With DD-PBE0 on HSE06 geometries, we obtain for Re incorporated on the Al sublattice in sapphire (Al₂O₃) (charge +1, spin 3/2, about C3 symmetry, nucleus: Al with 6 O at 1.85 to 1.98 Å, 3.53 Å from the atom with the most spin, mean of 3 alike) (remark: the sign means little, as η is near 1) an e²qQ/h of ²⁷Al of -1.47 MHz.

With DD-PBE0 on HSE06 geometries, we obtain for a pair made of Ti incorporated on the Al sublattice and Zr incorporated on the Al sublattice in AlN (charge +1, spin 1/2, about Cs symmetry, nucleus: Al with 4 N at 1.88 to 1.93 Å, 3.0 Å from the atom with the most spin) an e²qQ/h of ²⁷Al of 4.43 MHz and a spin density integrated over the atom's Voronoi cell of 0.008 electrons.